First-principles data

triclinic GeV2O6 [P-1, No. 2], T/K = 600
functional: r²SCAN+U
single-grain lattice thermal conductivity κ_l (a axis, 100 nm grain): 8.5 W/m-K
intragranular κ_lat along the b axis (grain size 100 nm): 3.5 W/m-K
κ_L ∥ c (within one 100 nm grain): 4.1 W/m-K